{"compound": "(101)-oriented alpha-cristobalite SiO2 with a silanol number of 4.9 OH/nm2 (all single silanols)", "system": "reaction O-SiH2Me* + NH3 → O-SiHMe(NH2)* + H2 (co-reactant's ligand exchange; following O-H* + SiH3Me → O-SiH2Me* + H2; the grafted Si is bonded to one O of the surface), periodic cell with a 1.63 nm² cross section", "method": "HSE06-D3(BJ)//r2SCAN+rVV10", "remark": "r2SCAN+rVV10 missed its lab check on barriers; a higher saddle may lie on the way", "activation barrier (from the adsorbed state) [eV]": 1.36, "transition-state energy (relative to the separated reactants) [eV]": 0.61, "reverse barrier (from the adsorbed products) [eV]": 1.53}
{"compound": "β-Si3N4(0001) (NH2: 6.0/nm², NH: 6.0/nm²)", "system": "reaction N-H* + B(OiPr)3 → N-B(OiPr)2* + iPrOH (first ligand exchange), periodic cell with a 1.50 nm² cross section", "method": "HSE06-D3(BJ)//r2SCAN+rVV10 with a ωB97M-V cluster correction", "remark": "r2SCAN+rVV10 missed its lab check on barriers; a higher saddle may lie on the way", "activation barrier (from the adsorbed state) [eV]": 1.51, "transition-state energy (relative to the separated reactants) [eV]": 0.70, "reverse barrier (from the adsorbed products) [eV]": 1.26, "overall barrier (largest rise from any state to a later one, desorption included) [eV]": 1.51}
{"compound": "Ge(111), with one H on each top Ge atom", "system": "etch step (*Ge)GeH2(OH) + HCl(g) → *GeH + GeH2Cl(OH)(g) (HCl breaking the last Ge-Ge back bond), 1.25 nm² cell", "method": "r2SCAN+rVV10", "remark": "this method missed its lab check on barriers", "activation barrier (from the adsorbed state) [eV]": 1.56, "transition-state energy (relative to the separated reactants) [eV]": 1.15, "reverse barrier (from the adsorbed products) [eV]": 1.58}
{"compound": "otherwise H-passivated Si(110) surface", "system": "reaction I* + H* → HI(g) (recombinative desorption) at two top atoms that face each other across a trough (Si-I and Si-H), 1.25 nm² slab cell", "method": "HSE06-D3(BJ)//r2SCAN+rVV10", "remark": "r2SCAN+rVV10 missed its lab check on barriers; no saddle was found", "activation barrier [eV]": 3.32}